LaPd2Al2 (P4/nmm) | r²SCAN, from the optical spectrum | Drude plasma energy ħω_p: 4.34 eV
monoclinic SbB3O6 (C2) | DFT-r2SCAN | calculated density: 3.76 g/cc | formation energy ΔEcp relative to the most competing phases: -26 meV atom⁻¹ | cohesive energy Ec: 6.10 eV atom⁻¹
orthorhombic Al3ScN4 (Amm2) | DFT-HSE06 | net magnetization: 0.0 μB/atom
monoclinic Nb2O5 (C2) | DFT-r2SCAN | ε_elec from r2SCAN: 6.25
SrAg (Cmcm) | DFT-r2SCAN | net magnetization: 0.0 μB/atom
chalcopyrite SnBeAs2 (I-42d) | AMSET without the carriers' screening of phonons (r²SCAN's bands fitted to HSE06's, with spin-orbit coupling) | p-type Seebeck coefficient S (10¹⁹ cm⁻³, 900 K, AMSET): 402 uV/K | intrinsic hole–polar-phonon scattering rate at 900 K: 41.4 per ps | polar optical phonon (POP) fraction of intrinsic hole scattering at 900 K: 88 % | hole conductivity σp from AMSET (10¹⁹ holes/cm³, 900 K): 113 S/cm
monoclinic Be2ZnTe3 (Cc) | DFT-HSE06 | calculated Eg^dir: 3.12 eV | calculated fundamental gap including spin–orbit effects: 2.44 eV
monoclinic TiCu2Se3 (C2/m) | HSEsol | calculated Eg^dir: 1.03 eV | calculated fundamental gap including spin–orbit effects: 0.83 eV | calculated density: 6.06 g/cc | formation energy ΔEcp relative to the most competing phases: 8 meV atom⁻¹
tetragonal Ag2CaO4 (211) surface (I4_1/a) | r²SCAN+rVV10 | ionization potential (IP): 5.4 eV
tetragonal CdTl2SiTe4 (I-42m) | DFT-HSE06 | calculated energy gap: 1.1 eV
Hg2In5Te2 (Cmce) | r²SCAN+rVV10 | V/N: 28 Å³/atom
orthorhombic SnMgAsP (I2_12_12_1) | phonons at Γ and the response to a field (r²SCAN) | low-frequency dielectric constant used as input to AMSET: 11.4 | effective polar optical phonon energy ħω_po: 37 meV